Computed values

amorphous Ga-Zn oxide (Ga:Zn = 5:1), Ga atom (bonded to 4 O at 1.81 to 1.96 Å), defect-free, quenched sample 1; r²SCAN (remark: such values missed their lab check; a learned potential made the glass); ⁷¹Ga quadrupole coupling C_Q (eQV_zz/h): 17.1 MHz; EFG tensor asymmetry: 0.67
low-density amorphous structure of InGaZnO4 at 4.75 grams per cubic centimetre, Ga atom (bonded to 4 O at 1.77 to 1.91 Å), pristine structure from quench run 4; r²SCAN (remark: such values missed their lab check; a learned potential made the glass); ⁷¹Ga quadrupole coupling C_Q (eQV_zz/h): -25.0 MHz; EFG tensor asymmetry: 0.88
In-Ga-O in the amorphous phase (In:Ga at. ratio 2:1), Ga atom (bonded to 4 O; 2.77 Å from the defect) at an O vacancy holding one H (charge -1; as H on metal; the missing O was bonded to 3 In and 1 Ga; nearest metals In at 1.7 Å, Ga at 2.2 Å, In at 2.2 Å, Ga at 2.5 Å and Ga at 3.5 Å); HSE06 on r2SCAN geometries (remark: such values missed their lab check; a learned potential made the glass; metals trap two of the electrons, and in HSE06 such forms are almost never as stable as charge +1; the sign means little, as η is near 1); ⁷¹Ga quadrupole coupling C_Q (eQV_zz/h): -15.3 MHz
amorphous In-Ga-Zn-O (In:Ga:Zn = 2:2:1), Ga atom (bonded to 5 O at 1.86 to 2.13 Å) (the higher in coupling of 2 such), pristine structure from quench run 5; r²SCAN (remark: such values missed their lab check; a learned potential made the glass); ⁷¹Ga quadrupole coupling C_Q (eQV_zz/h): 12.2 MHz; EFG tensor asymmetry: 0.88
amorphous In-Ga-Zn-O (In:Ga:Zn = 3:1:2), Ga atom (bonded to 5 O; 3.32 Å from the defect) at interstitial H (charge -1; as H on metal; nearest metals Zn at 1.8 Å, In at 1.9 Å, Zn at 2.5 Å, In at 2.7 Å and Ga at 3.3 Å); LAK on r2SCAN geometries (remark: such values missed their lab check; a learned potential made the glass; usually not the lowest form at this charge; includes a lasting rearrangement of the glass); ⁷¹Ga quadrupole coupling C_Q (eQV_zz/h): -26.0 MHz
Ga2O3 in the amorphous state, Ga atom (neighbours O at 1.86, 1.88, 2.04 and 2.16 Å; H at 1.64 Å; nearest metal Ga at 3.08 Å; 1.64 Å from the defect) at an O vacancy holding two H (charge +2; as one H on metal and a hydroxyl; the missing O was bonded to 3 Ga; nearest metals Ga at 1.8 Å, Ga at 1.8 Å, Ga at 2.6 Å, Ga at 3.1 Å and Ga at 3.5 Å); LAK on r2SCAN geometries (remark: such values missed their lab check; a learned potential made the glass); ⁷¹Ga quadrupole coupling C_Q (eQV_zz/h): 14.9 MHz; EFG tensor asymmetry: 0.80
amorphous In-Ga-Zn oxide (In:Ga:Zn = 3:1:1), Ga atom (bonded to 4 O; 3.11 Å from the defect) at an O vacancy (charge +2; the missing O was bonded to 2 In and 2 Zn; nearest metals Zn at 2.2 Å, Zn at 2.7 Å, In at 2.9 Å, Ga at 3.1 Å and Ga at 3.1 Å); r²SCAN (remark: such values missed their lab check; a learned potential made the glass; the sign means little, as η is near 1); ⁷¹Ga quadrupole coupling C_Q (eQV_zz/h): 15.5 MHz; EFG tensor asymmetry: 0.90
amorphous In-Ga-Zn-O (In:Ga:Zn = 1:2:1), Ga atom (bonded to 4 O; 3.18 Å from the defect) at interstitial H (charge +1; as a hydroxyl; nearest metals Ga at 2.3 Å, Zn at 2.4 Å, Ga at 2.5 Å, Zn at 2.7 Å and Ga at 2.9 Å); HSE06 on r2SCAN geometries (remark: such values missed their lab check; a learned potential made the glass); ⁷¹Ga quadrupole coupling C_Q (eQV_zz/h): -25.7 MHz
In-Ga-O in the amorphous phase (In:Ga at. ratio 1:5), Ga atom (bonded to 5 O; 3.51 Å from the defect) at an O vacancy holding one H (charge -1; as H on metal; the missing O was bonded to 1 In and 3 Ga; nearest metals Ga at 1.5 Å, Ga at 2.1 Å, Ga at 2.1 Å, In at 2.3 Å and In at 3.5 Å); HSE06 on r2SCAN geometries (remark: such values missed their lab check; a learned potential made the glass; metals trap two of the electrons, and in HSE06 such forms are almost never as stable as charge +1); ⁷¹Ga quadrupole coupling C_Q (eQV_zz/h): -25.3 MHz
In-Ga-O in the amorphous phase (In:Ga at. ratio 1:1), Ga atom (bonded to 5 O; 3.53 Å from the defect) at interstitial H (charge -1; as H on metal; nearest metals In at 1.9 Å, In at 2.0 Å, Ga at 2.6 Å, In at 2.9 Å and Ga at 3.4 Å); LAK on r2SCAN geometries (remark: such values missed their lab check; a learned potential made the glass; usually not the lowest form at this charge; includes a lasting rearrangement of the glass); ⁷¹Ga quadrupole coupling C_Q (eQV_zz/h): -19.2 MHz
amorphous Ga-Zn oxide (Ga:Zn = 2:1), Ga atom (bonded to 5 O at 1.88 to 2.17 Å), defect-free, quenched sample 1; r2SCAN with semicore states (remark: such values missed their lab check; a learned potential made the glass); ⁷¹Ga quadrupole coupling C_Q (eQV_zz/h): -12.1 MHz
amorphous In-Ga-Zn oxide (In:Ga:Zn = 1:3:6), Ga atom (bonded to 4 O; 3.57 Å from the defect) at an O vacancy holding one H (charge -1; as H on metal; the missing O was bonded to 2 Ga and 1 Zn; nearest metals Ga at 1.8 Å, Zn at 2.0 Å, Ga at 2.4 Å, Zn at 2.5 Å and Zn at 3.1 Å); r²SCAN (remark: such values missed their lab check; a learned potential made the glass; it may ionize in a larger cell; metals trap two of the electrons, and in HSE06 such forms are almost never as stable as charge +1); ⁷¹Ga quadrupole coupling C_Q (eQV_zz/h): 10.5 MHz; EFG tensor asymmetry: 0.32
amorphous In-Ga-Zn-O (In:Ga:Zn = 5:1:6), Ga atom (bonded to 4 O; 2.74 Å from the defect) at interstitial H (charge -1; as a hydroxyl; nearest metals Zn at 2.3 Å, Zn at 2.3 Å, Zn at 2.5 Å, In at 2.6 Å and Ga at 2.7 Å); r²SCAN (remark: such values missed their lab check; a learned potential made the glass; it may ionize in a larger cell; metals trap two of the electrons, and in HSE06 such forms are almost never as stable as charge +1; includes a lasting rearrangement of the glass); ⁷¹Ga quadrupole coupling C_Q (eQV_zz/h): -9.4 MHz; EFG tensor asymmetry: 0.87
amorphous In-Ga-Zn-O (In:Ga:Zn = 1:3:2), Ga atom (bonded to 5 O; 3.93 Å from the defect) at an O vacancy holding two H (charge 0; as two H on metals; the missing O was bonded to 2 In, 1 Ga and 1 Zn; nearest metals In at 1.6 Å, Ga at 1.8 Å, Zn at 2.7 Å, In at 3.3 Å and Ga at 3.8 Å); r²SCAN (remark: such values missed their lab check; a learned potential made the glass; the structure isn't a minimum in HSE06; includes a lasting rearrangement of the glass; the sign means little, as η is near 1); ⁷¹Ga quadrupole coupling C_Q (eQV_zz/h): 20.5 MHz; EFG tensor asymmetry: 0.98
amorphous In-Ga-Zn-O (In:Ga:Zn = 1:1:2), Ga atom (bonded to 4 O at 1.80 to 1.92 Å) (the higher in coupling of 2 such), pristine structure from quench run 2; r²SCAN (remark: such values missed their lab check; a learned potential made the glass); ⁷¹Ga quadrupole coupling C_Q (eQV_zz/h): 23.7 MHz; EFG tensor asymmetry: 0.35
amorphous In-Ga-Zn-O (In:Ga:Zn = 2:1:2), Ga atom (bonded to 4 O at 1.83 to 1.85 Å), pristine structure from quench run 3; LAK on r2SCAN geometries (remark: such values missed their lab check; a learned potential made the glass); ⁷¹Ga quadrupole coupling C_Q (eQV_zz/h): -11.1 MHz